DFT results

formula; case; theory; remark; result
SiH₃SiH₂SiH₂* on Si-terminated NbSi₂(10-12); -; rev-vdW-DF2; some starts fell apart, so it may be short-lived; "q_Bader(ads) -0.58 e; adsorption-induced work function change at a coverage of one adsorbate per 1.53 nm² -0.27 eV; maximum harmonic vibrational wavenumber of the adsorbate 2125 cm^-1"
neutral K atom interacting with a neutral Rb atom in vacuum; lowest electronic state found, head-on collision, by centre-of-mass energy; scalar-relativistic MP2; not checked against measurements; classical turning point at 1000 eV 0.546 angstrom